Computed values

CuIn3P2Te2 in P-4m2; r2SCAN+rVV10; shear modulus μ 27 GPa; elastic modulus (E) 70 GPa
tristrontium silicate in P4/ncc; r²SCAN; shear modulus μ 51 GPa; elastic modulus (E) 121 GPa
Ti3N2 in Immm; r²SCAN; shear modulus μ 132 GPa; elastic modulus (E) 330 GPa
Ba4BiS2 in Cmcm; r²SCAN; shear modulus μ 17 GPa; elastic modulus (E) 43 GPa
Cs4FeMo3O12 in Cc; r2SCAN+U; shear modulus μ 10 GPa; elastic modulus (E) 28 GPa
Cs12K3Au4 in Im-3m; r²SCAN; shear modulus μ 2 GPa; elastic modulus (E) 5 GPa
Ca3Ga3Al in C2/m; r²SCAN; shear modulus μ 31 GPa; elastic modulus (E) 76 GPa
tetradymite-type Bi2TeSe2; r2SCAN+rVV10; shear modulus μ 20 GPa; elastic modulus (E) 49 GPa
Cs2K2OI2 in I4/mmm; r²SCAN; shear modulus μ 5 GPa; elastic modulus (E) 12 GPa
LaCd2 in P6/mmm; GGA-PBEsol; shear modulus μ 29 GPa; elastic modulus (E) 73 GPa
AcTiO3 in Pm-3m; r²SCAN; shear modulus μ 78 GPa; elastic modulus (E) 205 GPa
ScZrN2 in R-3m; r²SCAN; shear modulus μ 174 GPa; elastic modulus (E) 419 GPa
stannite Cu2HgSnSe4 in I-42m; r²SCAN; shear modulus μ 22 GPa; elastic modulus (E) 58 GPa
Re3Fe in P63/mmc; r²SCAN; shear modulus μ 130 GPa; elastic modulus (E) 344 GPa
Magnéli phase V9O17; r2SCAN+U; shear modulus μ 105 GPa; elastic modulus (E) 271 GPa
Sc2ReSi2 in P4/mbm; r²SCAN; shear modulus μ 106 GPa; elastic modulus (E) 257 GPa